Simulation summary

Formula & Case & Method & Remark & Result & lab value \\
\hline
Ti(0001) deposited on SiC(10−10) (4H type) & - & r²SCAN+rVV10 with HSE06 band edges & - & n-type Schottky barrier height 1.23 eV & Ti on SiC (4H): Schottky barrier for electrons = 1.21 eV (forward I-V) \\
Ga(010) deposited on fluorite-type ThO$_{2}$(110) & - & r²SCAN+rVV10 with HSE06 band edges & - & n-type Schottky barrier height 2.77 eV & - \\
NiSi on Si(111), with segregated Li & - & r²SCAN with HSE06 band edges & this method failed its lab check & n-type Schottky barrier height 0.50 eV; p-type Schottky barrier height 0.62 eV & - \\
Al substituting for Si at the type-A NiSi$_{2}$(111)/Si(111) interface & incorporated dose: 1.95x10^14 at/cm2 & DFT-HSE06 & an idealized interface; the same calculation in r2SCAN failed its lab check & electron SBH 0.84 eV; p-type SBH 0.31 eV & - \\
LaMg$_{2}$(111) contact on LaSeF(10-12) & - & r²SCAN+rVV10 with HSE06 band edges & this method failed a lab check: a barrier's change between two metals on one substrate & n-type Schottky barrier height -0.10 eV; p-type Schottky barrier height 2.55 eV & - \\
Cmcm NiB(111) on I41/a SrAu2O4(100) & - & r²SCAN+rVV10 with HSE06 band edges & this method failed a lab check: a barrier's change between two metals on one substrate & n-type Schottky barrier height 1.58 eV; p-type Schottky barrier height 1.54 eV & - \\
I4/mmm In(101) on F-43m CdS(110) & - & r²SCAN+rVV10 with HSE06 band edges & this method failed a lab check: a barrier's change between two metals on one substrate & n-type Schottky barrier height 0.35 eV; p-type Schottky barrier height 1.76 eV & - \\
LaIr5 on Si(001) & - & r²SCAN with HSE06 band edges & this method failed its lab check & n-type Schottky barrier height 0.50 eV; p-type Schottky barrier height 0.62 eV & - \\